LaY3Co (C2/m) was studied in r2SCAN meta-GGA, where its volume equals 29.7 Å³ per atom.